La on Hf's site near the interface of monoclinic HfO2(001) on amorphous SiO2, 0.9 Å into the monoclinic HfO2 from interface 2, at a site bonded to 7 O / TASK (remark: one site in one model; involves a charge at which the stack's own anions bond to each other; the same calculation in HSE06 missed its lab check) / ε(+1/-1) − E_VBM (monoclinic HfO₂): 0.68 eV